Simulation summary

TaNb₂C₃ [Immm], -1% biaxial strain in the (001) plane by r2SCAN -> near-Fermi-level density of states (DOS, window half-width ≈ 0.2 eV) 0.315 states/eV per atom, strain energy 4.727 meV per atom, direction-averaged in-plane stress σip (positive for tension) -6.942 GPa
AuInSn₂ [P-3m1] by PBEsol -> near-Fermi-level density of states (DOS, window half-width ≈ 0.2 eV) 0.355 states/eV per atom, average Fermi velocity 9.282 10⁵ m/s
BaTaO₃ [Pm-3m], +2% biaxial strain in the (111) plane, other dimensions held by LDA -> near-Fermi-level density of states (DOS, window half-width ≈ 0.2 eV) 0.232 states/eV per atom, strain energy 14.22 meV per atom, direction-averaged in-plane stress σip (positive for tension) 8.593 GPa
Zr₄PtZn [C2/m], +1% biaxial strain in the (001) plane by PW91 -> near-Fermi-level density of states (DOS, window half-width ≈ 0.2 eV) 0.732 states/eV per atom, strain energy 2.684 meV per atom, direction-averaged in-plane stress σip (positive for tension) 2.006 GPa
Ni3AuIn2 [I4mm] by r2SCAN -> near-Fermi-level density of states (DOS, window half-width ≈ 0.2 eV) 0.625 states/eV per atom
tantalum mononitride (TaN) [F-43m], on the lattice of HfN by LDA -> near-Fermi-level density of states (DOS, window half-width ≈ 0.2 eV) 0.707 states/eV per atom, average Fermi velocity 3.674 10⁵ m/s
Ni₄GeSi [R-3m] by PBEsol (remark: doubtful: the cell's symmetry or starting geometry may have kept it from a lower structure) -> near-Fermi-level density of states (DOS, window half-width ≈ 0.2 eV) 0.675 states/eV per atom
rock-salt vanadium(II) oxide [Fm-3m] by LDA (remark: not the ground state; doubtful) -> near-Fermi-level density of states (DOS, window half-width ≈ 0.2 eV) 1.098 states/eV per atom, average Fermi velocity 4.677 10⁵ m/s
Hf₃Zr₄Ge [Pmm2] by PBE -> near-Fermi-level density of states (DOS, window half-width ≈ 0.2 eV) 0.996 states/eV per atom
Ti2ZrMoSi4 [Pm], +2.4% uniaxial strain along [100] by PBE -> near-Fermi-level density of states (DOS, window half-width ≈ 0.2 eV) 0.553 states/eV per atom, strain energy 6.571 meV per atom, longitudinal stress in uniaxial tension (+) or compression (−) 5.694 GPa
Ge₂SiC [Pmm2], at 12 GPa by PBE -> near-Fermi-level density of states (DOS, window half-width ≈ 0.2 eV) 0.134 states/eV per atom
γ-Nb₄N₃, -0.8% biaxial strain in the (001) plane by PBE -> near-Fermi-level density of states (DOS, window half-width ≈ 0.2 eV) 0.377 states/eV per atom
Cu₃Sn [P6₃/mmc], +3% uniaxial strain along [1-100], other dimensions held by PBEsol -> near-Fermi-level density of states (DOS, window half-width ≈ 0.2 eV) 0.285 states/eV per atom, longitudinal stress in uniaxial tension (+) or compression (−) 4.226 GPa
PtNiGeSi [Pm] by r2SCAN -> near-Fermi-level density of states (DOS, window half-width ≈ 0.2 eV) 0.340 states/eV per atom
β′-CdAg by PBE -> near-Fermi-level density of states (DOS, window half-width ≈ 0.2 eV) 0.260 states/eV per atom, average Fermi velocity 14.53 10⁵ m/s
SnPbSSe [P3m1], on the lattice of ZnPbSSe by r²SCAN+rVV10 -> near-Fermi-level density of states (DOS, window half-width ≈ 0.2 eV) 0.205 states/eV per atom, average Fermi velocity 3.672 10⁵ m/s
PbOS [P4/nmm] by LDA -> near-Fermi-level density of states (DOS, window half-width ≈ 0.2 eV) 0.745 states/eV per atom
LaZn₂ [P6/mmm], at 3 GPa by PBE -> near-Fermi-level density of states (DOS, window half-width ≈ 0.2 eV) 0.729 states/eV per atom, average Fermi velocity 4.477 10⁵ m/s
Zr₂Nb₃N₅ [I4/mmm] by r2SCAN -> near-Fermi-level density of states (DOS, window half-width ≈ 0.2 eV) 0.397 states/eV per atom
FeCoNi₂ [I-4m2] by PBEsol -> near-Fermi-level density of states (DOS, window half-width ≈ 0.2 eV) 1.067 states/eV per atom, average Fermi velocity 2.499 10⁵ m/s, spin polarization near the Fermi level -67.57 %, largest local magnetic moment (spin contribution) 2.651 μ_B
B2 AlCo [Pm-3m] by r2SCAN -> near-Fermi-level density of states (DOS, window half-width ≈ 0.2 eV) 0.346 states/eV per atom, Hill shear modulus 134.2 GPa, isotropic Young's modulus in the Voigt–Reuss–Hill (VRH) scheme 329.0 GPa, C11 333.2 GPa, C12 132.9 GPa, C44 163.3 GPa; vs observed: Young's modulus 300 GPa (B2, 250 K)
W₃Ag [P2/m], +2% biaxial strain in the (010) plane by AM05 -> near-Fermi-level density of states (DOS, window half-width ≈ 0.2 eV) 0.685 states/eV per atom, strain energy 16.76 meV per atom, direction-averaged in-plane stress σip (positive for tension) 8.104 GPa
niobium(IV) carbide (NbC) [P6₃/mmc], on the lattice of NbN by PBEsol -> near-Fermi-level density of states (DOS, window half-width ≈ 0.2 eV) 0.549 states/eV per atom, average Fermi velocity 4.302 10⁵ m/s
CoPdSi2 [P21], -3% biaxial strain in the (001) plane by PBE -> near-Fermi-level density of states (DOS, window half-width ≈ 0.2 eV) 0.401 states/eV per atom
germanium carbide (GeC) [Pmma] by SCAN -> near-Fermi-level density of states (DOS, window half-width ≈ 0.2 eV) 0.186 states/eV per atom
Al₂Ru [Fm-3m] by r²SCAN+rVV10 -> near-Fermi-level density of states (DOS, window half-width ≈ 0.2 eV) 0.383 states/eV per atom, average Fermi velocity 8.247 10⁵ m/s, Hill shear modulus 44.98 GPa, isotropic Young's modulus in the Voigt–Reuss–Hill (VRH) scheme 121.8 GPa, C11 199.6 GPa, C12 107.7 GPa
ZrTiV₂N₄ [P2/m], +1.2% biaxial strain in the (001) plane by PBE (remark: doubtful) -> near-Fermi-level density of states (DOS, window half-width ≈ 0.2 eV) 0.566 states/eV per atom, strain energy 4.061 meV per atom, direction-averaged in-plane stress σip (positive for tension) 5.763 GPa
Rb₄CuPBr₃ [P-6m2], at 0.5 GPa by PBEsol -> near-Fermi-level density of states (DOS, window half-width ≈ 0.2 eV) 0.230 states/eV per atom, spin polarization near the Fermi level 8.99 %, largest local magnetic moment (spin contribution) 0.052 μ_B
MgLi [Pm-3m], on the lattice of MgAg by r2SCAN -> near-Fermi-level density of states (DOS, window half-width ≈ 0.2 eV) 0.370 states/eV per atom, average Fermi velocity 9.989 10⁵ m/s
TiAlAs [Fdd2], +3.6% biaxial strain in the (001) plane, other dimensions held by MS2 -> near-Fermi-level density of states (DOS, window half-width ≈ 0.2 eV) 0.361 states/eV per atom
vanadium(IV) selenide (VSe₂), two-dimensional structure by r2SCAN -> near-Fermi-level density of states (DOS, window half-width ≈ 0.2 eV) 0.829 states/eV per atom
Ni6SbTe2 [I4mm], +2% biaxial strain in the (110) plane, other dimensions held by PBEsol -> near-Fermi-level density of states (DOS, window half-width ≈ 0.2 eV) 0.736 states/eV per atom